Computed values

ordered Cd<sub>0.25</sub>Zn<sub>0.75</sub>O (Cm), +1% biaxial strain in the (100) plane | PBE+D3 | mean electron effective mass: 0.09 electron masses
GeBi<sub>2</sub>Se<sub>2</sub>Te<sub>2</sub> (I-4m2) | LAK | theoretical band gap: 0.00 eV
BaCuNiF7 (C2) | r2SCAN | largest spin moment on one atom: 1.670 μB
wurtzite mercury(II) selenide (P6<sub>3</sub>mc) | PBE | formation energy: -0.20 eV per atom [measured: HgSe (α, F-43m): formation enthalpy = -57 kJ/mol (298.15 K, third-law evaluation, uncertainty 20, torsion-effusion vapour pressure)]